Calculated properties

With ωB97M-V//ωB97X-D3(BJ), we obtain for the gas-phase dissociation GaMe2(NMe3) → GaMe(NMe3) + CH3 (remark: not checked against measurements) a BDE(0 K) of 1.64 eV.
Calculations on an O atom (neighbours Ga at 1.86 Å (which has 4 O), Zn at 1.95 Å (4 O), In at 2.13 Å (6 O); 1.99 Å from the defect) at an O vacancy (charge +2; the missing O was bonded to 2 Ga and 1 Zn; nearest metals Ga at 2.1 Å, Zn at 2.2 Å, Ga at 2.6 Å, Zn at 3.0 Å and In at 3.2 Å) in amorphous InGaZnO₄ (spectrum broadened by 1 eV, photon energies calibrated using the experimental ZnO peak) with r2SCAN with half a core hole (remark: such values missed their lab check; a learned potential made the glass) yield an E_onset (O K-edge, σ = 0.25 Mb) of 531.70 eV, a center of mass of the O K-edge XAS spectrum between 528 and 548 eV of 538.64 eV, an O K-edge NEXAFS peak position (1st of 4) of 533.7 eV, an energy of the 2nd of 4 maxima in the oxygen K-edge X-ray absorption spectrum of 536.7 eV, a position of the 3rd of 4 oxygen K-edge X-ray absorption peaks of 538.7 eV and an E_peak (O K-edge XAS, peak 4 of 4) of 541.7 eV.
Calculations on gaseous In(NMe2)2 (name: bis(dimethylamido)indium) with r2SCAN-D4//ωB97X-D3(BJ) (remark: not checked against measurements) yield an ionization energy without geometry relaxation of 6.75 eV, a vertical electron affinity (VEA) of 1.40 eV, an adiabatic EA of 1.89 eV and a vertical detachment energy of the anion of 1.91 eV.
Calculations on (La, F) co-doped rutile TiO₂ with 2 La replacing Ti and 2 F replacing O in 8 formula units (space group P1, lowest-energy configuration sampled, fully relaxed at zero pressure, a ≤ b in the parent rutile frame) with PBEsol on r2SCAN+rVV10 geometries (remark: this method missed its lab check; the rutile cell is partly reconstructed) yield a clamped-ion permittivity ε_∞,a of 4.80, an ε_∞ along b of 5.00 and an optical-frequency dielectric constant for E ∥ c of 5.51.